DFT results

crystal, space group, system, theory, remark, result
Pt5Al3, Pbam, "r2SCAN structure, axes c < a < b", r2SCAN, -, "(ρ₀λ)_a, constant mean free path 26.4 ×10⁻¹⁶ Ω m²; ρλ along the b axis at constant λ 14.6 ×10⁻¹⁶ Ω m²; (ρ₀λ)_c, constant mean free path 22.1 ×10⁻¹⁶ Ω m²; resistivity times electron mean free path (same λ for all states, from the directional mean of the conductivity) 19.8 ×10⁻¹⁶ Ω m²"
amorphous In-Ga-Zn-O (In:Ga:Zn = 5:1:6), -, "In atom (neighbours O at 2.13, 2.18, 2.24, 2.27 and 2.27 Å; H at 1.84 Å; nearest metal Zn at 2.85 Å; 1.84 Å from the defect) at interstitial H (charge -1; as H on metal; nearest metals In at 1.8 Å, Zn at 2.2 Å, Zn at 2.5 Å, Zn at 3.2 Å and In at 3.3 Å)", LAK on r2SCAN geometries, "such values missed their lab check, which had only other elements; a learned potential made the glass; usually not the lowest form at this charge", C_Q(¹¹⁵In) -252 MHz; asymmetry parameter of the nuclear quadrupole interaction 0.48
α-Al2O3, R-3c, "complex formed by an O vacancy and an O vacancy, energetically preferred configuration in each charge state", DD-r2SCAN, not checked against measurements, "(+1/+2) level relative to the valence band maximum 4.76 eV; d(ET − EV)/dp, +2/+1 level -18 meV/GPa; pressure coefficient of the (+2/+1) transition level relative to the conduction band, as depth below the CBM 68 meV/GPa"
gaseous V(SiH3)Cl2, -, name: dichloro(silyl)vanadium, ωB97M-V//ωB97X-D3(BJ), not checked against measurements, electron affinity (adiabatic) 2.85 eV
gaseous As(tBu)Cl2, -, name: (tert-butyl)dichloroarsine, PBE0-D3(BJ)//ωB97X-D3(BJ), -, vertical IE 9.13 eV
perovskite CaGeO3, -, "stress-free, space group Pnma, pseudocubic axes a ≤ b ≤ c", r2SCAN+rVV10, -, a 3.719 Å; cell length b 3.723 Å; c-axis lattice constant 3.723 Å; V/f.u. 51.55 Å3
bare W(110) surface, -, "surface W atom (bonded to H and 10 W; level with the adsorbate-free surface's top heavy atom; one of 2 alike) beside reacted NH2 (split into NH (on W) and H (on W)), surface coverage 0.88 nm⁻²", PBEsol ΔSCF on r2SCAN+rVV10 geometries, "its lab check passed, but had no case like this; other products may be lower", "W 4f7/2 core-level binding energy (CLBE, Fermi-level reference, aligned to one measured peak) 31.23 eV; binding energy offset of the tungsten 4f7/2 photoemission peak from the substrate's own peak -0.16 eV"
"Eu-doped, O-deficient tetragonal Hf0.5Zr0.5O2 (P42/nmc) with Eu on 18.8% of cation sites and compensating vacancies on 4.69% of O sites", -, "fully relaxed, single Hf13Zr13Eu6O61 SQS", PBEsol, "not checked against measurements; the tetragonal cell is distorted, and is tetragonal only on average; nearer to cubic than to tetragonal", smallest of the three pseudocubic lattice parameters 5.137 Å; middle pseudocubic lattice parameter 5.147 Å; largest pseudocubic lattice parameter 5.147 Å